Computed values

With HSE, we obtain for Sr–VO pair (threefold O site) in HfO2 at Δμ(O) = −2 eV (remark: Fermi level 2 eV below the conduction edge) an energy of formation of 2.73 eV.

Calculations on threefold vacancy beside Ge in ZrO2 at Δμ(O) = −3 eV with VASP (HSE06 single points, Freysoldt) (remark: Fermi level 2 eV below the conduction edge) yield an energy of formation of 2.55 eV.

Calculations on an isolated Ga impurity in Y2O3 at Δμ(O) = −2 eV with HSE (remark: Fermi level 2 eV below the conduction edge) yield an energy of formation of 1.03 eV.